DFT results

Compound, Symmetry, Method, Cell volume per atom [A^3/atom]
CoPt2, Immm, r2SCAN, 14
rhombohedral Tb7RhI12, R-3, r2SCAN+rVV10, 37